3C-silicon carbide, +1% uniaxial strain along [110] / hybrid DFT (HSE06) / calculated minimum direct band gap 5.659 eV; vs experiment: unstrained SiC (cubic, F-43m): smallest direct gap 6.0 eV (300 K)